First-principles data

Calculations on Mg4HfN4 (P2/m, no. 10) with G0W0@r2SCAN yield a fast impact-ionisation onset E_onset (electrons, G0W0) of 6.9 eV, a theoretical G0W0 quasiparticle gap used in the ionisation rate calculation of 2.55 eV and a G_0W_0 lifetime τe at E − E_CBM = 15 eV of 0.73 fs.
With G0W0@r2SCAN, we obtain for caesium platinide (Cs2Pt) (P6_3/mmc, no. 194) a fast impact-ionisation onset E_onset (electrons, G0W0) of 4.3 eV, a theoretical G0W0 quasiparticle gap used in the ionisation rate calculation of 2.27 eV, an onset energy of fast impact ionization for holes (G0W0) of 8.2 eV and a G_0W_0 lifetime τe at E − E_CBM = 15 eV of 0.91 fs.
Calculations on Mg4TiN4 (P-1, no. 2) with G0W0@r2SCAN yield a fast impact-ionisation onset E_onset (electrons, G0W0) of 6.9 eV, an onset energy of fast impact ionization for holes (G0W0) of 12.3 eV, a G_0W_0 lifetime τe at E − E_CBM = 15 eV of 0.74 fs and a theoretical G0W0 quasiparticle gap used in the ionisation rate calculation of 3.02 eV.
Calculations on LiZnGaO3 (Cmc2_1, no. 36) with G0W0@r2SCAN yield a fast impact-ionisation onset E_onset (electrons, G0W0) of 11.9 eV, a theoretical G0W0 quasiparticle gap used in the ionisation rate calculation of 3.56 eV, an onset energy of fast impact ionization for holes (G0W0) of 13.9 eV and a G_0W_0 lifetime τe at E − E_CBM = 15 eV of 3.27 fs.